Simulation summary

(110) fcc aluminum surface, 17.0-Å-thick slab
functional: PBEsol
remark: doubtful
DOS within ~0.2 eV of E_F: 0.505 states/eV per atom

Al3Cu2, film with its surfaces parallel to the (010) planes, approx. thickness: 9 Å, orientation: {331} (parent cubic basis), substitution: Mg for outermost Al
functional: PBEsol
DOS within ~0.2 eV of E_F: 0.415 states/eV per atom

RuFe in Pm-3m
functional: PBEsol
DOS within ~0.2 eV of E_F: 1.423 states/eV per atom
⟨v_F⟩: 3.649 10⁵ m/s
spin polarization near the Fermi level: -13.19 %
highest spin moment of any atom: 2.508 μ_B

(110) Mg2PdZn surface in Fm-3m, #225, 9.1-Å-thick slab
functional: PBE
DOS within ~0.2 eV of E_F: 0.502 states/eV per atom

TiAl (titanium aluminide), film with its surfaces parallel to the (110) planes, approx. thickness: 10 Å, orientation: {100} (parent cubic basis), substitution: Ge for outermost Al
functional: LDA+SOC
DOS within ~0.2 eV of E_F: 0.821 states/eV per atom

orthorhombic PtSi in Pnma
functional: optB88-vdW
DOS within ~0.2 eV of E_F: 0.234 states/eV per atom

Ag, (0001) film, about 14 Å thick
functional: PBE+rVV10L
DOS within ~0.2 eV of E_F: 0.305 states/eV per atom

(010) AlBNP surface in Cm, #8, 4.6-Å-thick slab
functional: LDA
DOS within ~0.2 eV of E_F: 0.299 states/eV per atom

(010) Nb2Se3 surface in P2_1/m, #11, 6.9-Å-thick slab
functional: LDA
DOS within ~0.2 eV of E_F: 0.453 states/eV per atom

CoFeTe2 in P-4m2, #115
functional: r2SCAN
DOS within ~0.2 eV of E_F: 0.636 states/eV per atom
⟨v_F⟩: 3.041 10⁵ m/s

TaN, (10-10) film, about 8 Å thick, with W for the outermost Ta
functional: PBEsol
DOS within ~0.2 eV of E_F: 0.753 states/eV per atom

AuGa, film with its surfaces parallel to the (001) planes, ~13 Å thick, outermost Ga replaced by Sn
functional: PW91
DOS within ~0.2 eV of E_F: 0.440 states/eV per atom

(100) Ni3Sn surface in Pmmn, #59, 4.2-Å-thick slab
functional: PBEsol
DOS within ~0.2 eV of E_F: 1.463 states/eV per atom

IrNiSi2 in Pmn21, (100) surface, 7.0 Å film
functional: vdW-DF-C09
DOS within ~0.2 eV of E_F: 0.504 states/eV per atom

(100) FeMnNi2 surface in I-4m2, #119, 7.1-Å-thick slab
functional: r2SCAN
DOS within ~0.2 eV of E_F: 0.700 states/eV per atom
highest spin moment of any atom: 4.089 μ_B

Li2Si in R-3m, (11-20) surface, 8.6 Å film
functional: r2SCAN
DOS within ~0.2 eV of E_F: 0.184 states/eV per atom

Ti2NbN3 in I4/mmm, (001) surface, 19.4 Å film
functional: PBEsol
DOS within ~0.2 eV of E_F: 0.439 states/eV per atom

CsCl-type BeCo
functional: rSCAN
DOS within ~0.2 eV of E_F: 0.857 states/eV per atom
⟨v_F⟩: 3.803 10⁵ m/s
spin polarization near the Fermi level: -63.80 %
highest spin moment of any atom: 0.508 μ_B

CsCl-type AlIr
functional: PBEsol
remark: doubtful
DOS within ~0.2 eV of E_F: 0.233 states/eV per atom

ferrite (iron)
functional: LDA
DOS within ~0.2 eV of E_F: 0.981 states/eV per atom
⟨v_F⟩: 3.948 10⁵ m/s
spin polarization near the Fermi level: 45.66 %
highest spin moment of any atom: 2.176 μ_B
observed: ordered moment = 2.18 μB (for Fe, spin moment, 3d plus 4s, neutron diffraction)

Au (gold) in Fm-3m, #225, (111) surface, 9.5-Å-thick slab
functional: LDA (VWN)
DOS within ~0.2 eV of E_F: 0.317 states/eV per atom

(101) As2BaCo2 surface in I4/mmm, #139, 7.3-Å-thick slab
functional: r²SCAN+rVV10
DOS within ~0.2 eV of E_F: 0.582 states/eV per atom
spin polarization near the Fermi level: -19.01 %

HfNiGeSi in Pmn21, (100) surface, 5.8 Å film
functional: LDA
DOS within ~0.2 eV of E_F: 0.591 states/eV per atom

Zr4TiC5 in C2/m
functional: r2SCAN
DOS within ~0.2 eV of E_F: 0.132 states/eV per atom

(001) NiPd surface in C2/m, #12, 8.6-Å-thick slab
functional: LDA
DOS within ~0.2 eV of E_F: 1.594 states/eV per atom
spin polarization near the Fermi level: -76.25 %
highest spin moment of any atom: 0.807 μ_B

(010) Mo2Ti surface in Fmmm, #69, 11.4-Å-thick slab
functional: r2SCAN
DOS within ~0.2 eV of E_F: 1.016 states/eV per atom

FeSe in P4/nmm, sheet, 4 layers
functional: LDA
remark: doubtful
DOS within ~0.2 eV of E_F: 0.741 states/eV per atom

(100) CaNi2Si2 surface in I4/mmm, #139, 6.0-Å-thick slab
functional: LDA
DOS within ~0.2 eV of E_F: 0.534 states/eV per atom

(110) Au4V surface in I4/m, #87, 4.6-Å-thick slab
functional: PBEsol
DOS within ~0.2 eV of E_F: 0.933 states/eV per atom
spin polarization near the Fermi level: 65.40 %
highest spin moment of any atom: 2.359 μ_B

(10-10) FeMnTe2 surface in P-3m1, #164, 7.0-Å-thick slab
functional: LDA
DOS within ~0.2 eV of E_F: 0.851 states/eV per atom
spin polarization near the Fermi level: -36.85 %
highest spin moment of any atom: 3.249 μ_B

In (indium) in I4/mmm, #139, (001) surface, 6.7-Å-thick slab
functional: vdW-DF-cx
remark: doubtful
DOS within ~0.2 eV of E_F: 0.429 states/eV per atom

NbWMoC3 in Amm2, (010) surface, 5.9 Å film
functional: PBE
DOS within ~0.2 eV of E_F: 0.587 states/eV per atom